Calculated properties

Ra3BaO4 [Cmmm] | PBEsol (remark: doubtful) | hole effective mass mh* harmonically averaged over directions: 0.875 m0
LuTaO4 [Cmcm] | PBEsol (remark: doubtful) | hole effective mass mh* harmonically averaged over directions: 2.281 m0
Al3NP2 [P3m1] | SCAN+rVV10 | hole effective mass mh* harmonically averaged over directions: 0.394 m0
CsIF6 [R-3] | mBJ (remark: doubtful) | hole effective mass mh* harmonically averaged over directions: 8.059 m0
Pd3ZnO6 [Cmmm] | r2SCAN+rVV10 (remark: doubtful: the gap is so narrow that the bands may be inverted) | hole effective mass mh* harmonically averaged over directions: 1.237 m0
CdZnSi2Sb4 [I-4] | AM05 | hole effective mass mh* harmonically averaged over directions: 0.067 m0
Ca2CdS3 [Immm] | r2SCAN+D3(BJ)-ATM (remark: doubtful) | hole effective mass mh* harmonically averaged over directions: 0.653 m0
MgBe2HgTe4 [P-42m] | SCAN+rVV10 | hole effective mass mh* harmonically averaged over directions: 0.225 m0
AlPSnS [P3m1] | r2SCAN+rVV10 | hole effective mass mh* harmonically averaged over directions: 0.423 m0
AlSiO3 [P-31m] | PBEsol | hole effective mass mh* harmonically averaged over directions: 0.815 m0 | GH: 89.02 GPa | VRH-averaged elastic modulus E: 224.5 GPa | stiffness matrix element C11: 358.0 GPa | stiffness matrix element C12: 95.82 GPa
CsK2I3 [P-3m1] | optB88-vdW | hole effective mass mh* harmonically averaged over directions: 1.070 m0
KCdSbBrCl5 [P1] | PBEsol (remark: doubtful) | hole effective mass mh* harmonically averaged over directions: 3.918 m0
LaInCu2O4 [P-3m1] | mBEEF (remark: doubtful) | hole effective mass mh* harmonically averaged over directions: 3.978 m0
GeZr2C3 [P3m1] | PBEsol | hole effective mass mh* harmonically averaged over directions: 1.300 m0 | GH: 44.82 GPa | VRH-averaged elastic modulus E: 122.4 GPa | stiffness matrix element C11: 233.7 GPa | stiffness matrix element C12: 101.0 GPa
InAlPSb [Cm] | PBEsol (remark: doubtful) | hole effective mass mh* harmonically averaged over directions: 0.147 m0
PbSbNO2 [Ima2] | mBJ | hole effective mass mh* harmonically averaged over directions: 0.763 m0